Calculated properties

Calculations on the CsCl-type NiAl Σ75 (3 -4 0)/(2 -11 10) asymmetric grain boundary (θ = 52.2°) with C solute atoms (lowest arrangement found, 3.25 solute atoms per nm²) with r2SCAN (remark: not checked against measurements; the solute changed the boundary's structure) yield a segregation energy from its most stable site in bulk NiAl (negative if bound) (mean per solute atom) of -1.95 eV.
With r2SCAN+rVV10 + harmonic transition-state theory on rescaled r2SCAN geometries and vibrations, we obtain for H hopping between interstitial positions in NTa (P-6m2, No. 187) (no tunneling, in the fastest direction, along [001]) (remark: not checked against measurements) a log10 of the diffusivity in m²/s (100 °C) of -28.4, a log10 of the diffusivity in m²/s (400 °C) of -18.1, a log10 of the diffusivity in m²/s (800 °C) of -13.2, an activation energy of diffusion (Arrhenius slope at 400 °C) of 1.72 eV and a log10 of the diffusion prefactor D0 in m²/s (400 °C) of -5.2.
Calculations on the reaction CCHCC* → CHC* + C2* on W(110) with RPBE//rev-vdW-DF2 (remark: not checked against measurements) yield a reaction energy (each species adsorbed separately) of -1.33 eV.
With r2SCAN, we obtain for interstitial oxygen in amorphous indium zinc oxide (In:Zn = 1:2) (charge -1, with O bonded to In at 2.18 Å, In at 2.22 Å, In at 2.38 Å) (remark: a learned potential made the glass) a Bader charge of that O of -0.97 e.
With rev-vdW-DF2, we obtain for a 4-atom W cluster on the β-Si<sub>3</sub>N<sub>4</sub>(10-10) surface with NH<sub>2</sub> and NH groups at 4.5 and 4.5 per nm², respectively (lowest form found, unreacted with the surface) (remark: the same calculation in r2SCAN+rVV10 missed its lab check; may include a change of the surface itself; rests on an intact structure that is metastable against reacting with the surface) a binding energy per atom against isolated adatoms (positive if bound) of 3.84 eV and an energy to detach one atom as an isolated adatom of 5.29 eV.
Calculations on the reaction I* + H* → HI(g) (recombinative desorption) at the two atoms of one dimer (Si-I and Si-H) on otherwise clean silicon (001)-(2×1) surface (2.36 nm² cell) with RPBE//r2SCAN+rVV10 (remark: not checked against measurements) yield a reaction energy (to the separated products) of 2.35 eV.
Calculations on the head-to-tail 90° domain wall on (011) in polar orthorhombic (Pca21) HfO2 (a twin that exchanges b and c, by the operation (a,c,b)) with r2SCAN+rVV10 (remark: not checked against measurements) yield a calculated band gap (of a single domain, on the supercell's k-mesh) of 4.96 eV, a calculated band gap (with the walls, on the supercell's k-mesh) of 4.91 eV, a valence band edge relative to a single domain's of 0.06 eV, a conduction band edge relative to a single domain's of 0.01 eV and a size of the potential step across the wall of 0.12 eV.
Calculations on Co at the (10-11)[1-210] symmetric tilt grain boundary in hcp Ru (substituting for Ru, 1.52 solute atoms per nm²) with r2SCAN + Landauer transport (remark: this method missed its lab check on pure metals' clean boundaries; the functionals differ widely on the added resistance; what a magnetic solute adds depends strongly on the functional; the functionals differ on the solute's moment; may not be converged) yield a specific resistance added to the clean boundary's of 0.044 fΩ m², a specific resistance of 0.329 fΩ m², a mean electron reflection probability of 34.8 % and a Landauer conductance per area of 1.059 ×10¹⁵ S/m².
Calculations on the reaction Mo(PF3)6(g) + 12 (CH3)3CNH2(g) → Mo(s) + 12 CH3C(CH2)CH3(g) + 6 N2(g) + 6 PH3(g) + 18 HF(g) with ωB97M-V with measured sublimation enthalpies (remark: this method missed its lab check) yield a reaction enthalpy at 298 K of 25.92 eV.
Calculations on the gas-phase reaction AsFCl<sub>2</sub>⁻ → AsFCl⁻ + Cl with ωB97M-V//ωB97X-D3(BJ) (remark: not checked against measurements) yield a dissociation energy at 0 K of 3.45 eV.
Calculations on Al-terminated θ-CuAl2(100) with one adsorbed O atom per cell (cut with its top layer 1.09 Å above the next (Al) layer, 115 Å² surface cell) with r2SCAN (remark: not checked against measurements; the bare face reconstructs in this cell; includes a change of the whole surface's reconstruction) yield a fraction of reflected electrons that keep their in-plane wavevector of 0.59 and a fraction of electrons reflected into another band of 0.34.
With r2SCAN, we obtain for beta-HNiZr (Cmcm, No. 63) (r2SCAN structure, axes a < c < b) a mean Fermi velocity of 4.64 ×10⁵ m/s.
With r2SCAN+rVV10//rev-vdW-DF2, we obtain for atomic B adsorbed on Si-terminated C54-TiSi2(111) (remark: the same calculation in rev-vdW-DF2 missed its lab check; the surface itself rearranges) a formation energy (against BH3(g) and H2(g)) of -0.66 eV.
Calculations on an O atom (bonded to 3 Ga; 3.68 Å from the defect) at interstitial H (charge +1; as a hydroxyl; nearest metals Ga at 2.4 Å, Ga at 2.5 Å, In at 2.6 Å, In at 2.9 Å and In at 3.1 Å) in amorphous oxide of In and Ga in the atomic ratio 1:2 with r2SCAN (remark: not checked against measurements; a learned potential made the glass; without the cell's charged background, about 0.2 eV higher per unit of positive charge; with the core hole its sign may differ) yield an initial-state O 1s binding-energy shift (relative to its element's mean in the defect-free film) of -0.33 eV and an initial-state O 1s binding-energy shift (relative to the same atom without the defect) of 0.14 eV.
Calculations on the gas-phase dissociative electron attachment e⁻ + SiMe2(NH2) → SiMe2 + NH2⁻ with ωB97M-V//ωB97X-D3(BJ) (remark: not checked against measurements) yield a thermochemical threshold energy at 0 K of 2.66 eV.
With PBEsol on r2SCAN geometries, we obtain for slip by 1/2[1-10] on (110) in HfN (Fm-3m) (under 3% tensile strain along the plane's normal, counting the work against that constant stress) (remark: not checked against measurements) a unstable stacking fault energy (relaxed only along the normal) of 968 mJ/m².
Calculations on wurtzite ZnO with Li on 16.7% of the cation sites and In on 16.7% of the cation sites (stress-free, one quasi-random Zn32Li8In8O48 cell) with r2SCAN (remark: not checked against measurements) yield a static permittivity perpendicular to c (at fixed strain) of 9.87 and a static permittivity along c (at fixed strain) of 13.03.
Calculations on a Zn atom (neighbours O at 1.93, 1.94 and 2.02 Å; H at 1.78 and 1.80 Å; nearest metal Zn at 2.83 Å; 1.78 Å from the defect) at an O vacancy holding two H (charge +1; as two H on metals; the missing O was bonded to 1 In and 3 Zn; nearest metals Zn at 1.8 Å, In at 2.0 Å, Zn at 2.1 Å, Zn at 3.0 Å and Zn at 3.1 Å) in amorphous InGaZnO4 of low density (4.75 g/cm³) with r2SCAN (remark: a learned potential made the glass; the structure isn't a minimum in HSE06; this form is never the stable one in HSE06) yield a net s spin on the atom (in its PAW sphere) of -0.012 electrons, a net p spin on the atom (in its PAW sphere) of -0.003 electrons and a net d spin on the atom (in its PAW sphere) of 0.076 electrons.
With RPBE, we obtain for a Si dangling bond (backed by two Si and one Ge, a model of the Pb1 centre) near the interface of SiO<sub>2</sub> layer on Si<sub>0.75</sub>Ge<sub>0.25</sub>(001) strained to match silicon in-plane (1.0 Å into the Si0.75Ge0.25 from interface 1, total charge 0, reaction: Si-H + HF → Si-F + H2) (remark: one path at one site in one model; not checked against measurements) an energy of the transition state relative to the neutral passivated site alone and HF in the gas of 1.82 eV and a reaction energy from separated reactants to separated products of -0.58 eV.
With rev-vdW-DF2, we obtain for an ordered monolayer of the carboxylic acid C13H23F3O2 (R-COOH → RCOO* + H*, R = 12,12,12-trifluorododecyl, H* on a surface anion) on pristine α-Al<sub>2</sub>O<sub>3</sub>(0001) (3.41 molecules per nm², 2 per cell) (remark: this kind of calculation missed its lab check; such changes were mostly too negative) a change in work function on coating (the step in the vacuum level, with no band bending) of 0.46 eV.
Calculations on 2H-MoSe<sub>2</sub> (P63/mmc) substitutionally doped with phosphorus to 5.0×10²⁰ cm⁻³ (1.56% of the selenium sites) (bulk layered crystal, periodic array of neutral dopants, at the undoped r2SCAN+rVV10 lattice, no spin-orbit coupling) with TASK on r2SCAN+rVV10 geometries (remark: not checked against measurements) yield a number of free holes per dopant of 1.
With r2SCAN+rVV10, we obtain for Pca2₁ Hf<sub>0.5</sub>Zr<sub>0.5</sub>O<sub>2</sub> with 6.25% Y on cation sites, compensated by vacancies on 1.56% of O sites ((111) film at -3% biaxial strain, one quasi-random Hf15Zr15Y2O63 cell, uniform polarization reversal through the tetragonal structure) a mean travel of the anions relative to the cations of 0.552 Å and an effective charge of an anion over its travel of -1.97 e.
With ωB97M-V//ωB97X-D3(BJ), we obtain for the gas-phase dissociation Fe(CO)3(NCMe)⁻ → Fe(CO)3⁻ + MeCN (NCMe: acetonitrile) (remark: not checked against measurements; a ground state's spin is unsure) a dissociation energy at 0 K of 0.34 eV.
With ωB97M-V/SMD//B3LYP-D4, we obtain for the aqueous InCl<sub>2</sub>(H<sub>2</sub>O)-PH<sub>2</sub> + HBr reaction (In–P cleavage, InP cluster model) (3 further explicit waters, etchant at 1 mol/L, its parts already together, a path on which the metal first binds the new group) (remark: this method missed its lab check; includes the metal's uptake of water; the metal may hold too few waters) an electronic energy of the reactant complex relative to the separated reactants of -40.3 kJ/mol, an electronic energy of the first transition state relative to the separated reactants (In-Br forms) of -38.6 kJ/mol, an electronic energy of the first intermediate relative to the separated reactants (with the bond whole and a new group other than water on the metal) of -68.6 kJ/mol, an electronic energy of the second transition state relative to the separated reactants (H transfer) of -15.8 kJ/mol, an electronic energy of the second intermediate relative to the separated reactants (with the bond whole and a new group other than water on the metal) of -82.5 kJ/mol and an electronic energy of the third transition state relative to the separated reactants (In-P breaks) of -69.3 kJ/mol.